We ran r2SCAN, of the electrons alone, at long wavelengths on TiSnO4 (I41md) and found that its refractive index is 2.316 and its birefringence is 0.152.

When BKN2Na2 (I4/mmm) is calculated with r2SCAN+rVV10, the net magnetic moment is 0.00 μB/atom.

We ran DFT-r2SCAN on BiZrSbS5 (Cm) and found that its electronic permittivity is 10.37.

When Ho2ZnTiO6 (P21/c) is calculated with DFT-r2SCAN, the density is 7.97 g/cm³ and the energy above competing phases is 21 meV/atom.

When Br2ClK (P21/m) is calculated with DFT-HSE06, the calculated band gap is 2.95 eV.

We ran phonons alone in PBEsol, at 300 K on GaLaSi (I41md) and found that its mean free path of electrons at 300 K is 10.7 nm.

When Li7N2H (P-6m2) is calculated with DFT-r2SCAN, the quadrupole resonance frequency of ⁷Li is 0.342 MHz and the quadrupole coupling of ⁷Li is 0.685 MHz.

We ran r2SCAN, of the electrons alone, at long wavelengths on CaZn(SeCN)4 (P-1) and found that its refractive index is 1.874 and its birefringence is 0.294.

When HgZn3 (Cmcm) is calculated with DFT-r2SCAN, the net magnetic moment is 0.00 μB/atom.

When CGaMo2 MAX phase (P63/mmc) is calculated with DFT-r2SCAN, the formation energy is -0.13 eV/atom.

We ran anisotropic Eliashberg theory in r2SCAN on LaNb3Pb (P4/nmm) and found that its superconducting temperature by anisotropic Eliashberg theory in r2SCAN is 5.3 K.

When Br4SbZn (P-42c) is calculated with r2SCAN+rVV10, the least plasma energy over polarisations is 0.25 eV, the share of sunlight that a flat surface absorbs is 68 %, the plasmonic quality −ε1/ε2 at 633 nm is 0.00 and the reflectance at 633 nm is 31 %.